Crystal	Case	Theory	Remark	Result
solid Al2(tmeda)(Me)6	molecular crystal, space group P21/c, 2 formula units per primitive cell	r2SCAN+rVV10//rev-vdW-DF2	the same calculation in rev-vdW-DF2 missed its lab check on differences between like compounds; melting and decomposition are ignored; a very soft mode may overstate the entropy and pressure	log10 of the vapor pressure in Pa (25 °C) -5.2; log10 of the vapor pressure in Pa (100 °C) -0.4; log10 of the vapor pressure in Pa (150 °C) 1.8; log10 of the vapor pressure in Pa (200 °C) 3.5; sublimation temperature at a vapor pressure of 1 Torr 432 K
Mo2Cl10(s)	molecular crystal, space group P-1, 1 formula unit per primitive cell	rev-vdW-DF2	this method missed its lab check on differences between like compounds; melting and decomposition are ignored; the crystal has an imaginary mode; the crystal's vibrations may need more k-points; the crystal's electronic state is unsure; this functional's sublimation energies depend on the pseudopotentials	log10 of the vapor pressure in Pa (25 °C) -2.0; log10 of the vapor pressure in Pa (75 °C) 0.5; log10 of the vapor pressure in Pa (125 °C) 2.3; log10 of the vapor pressure in Pa (175 °C) 3.6; sublimation temperature at a vapor pressure of 1 Torr 394 K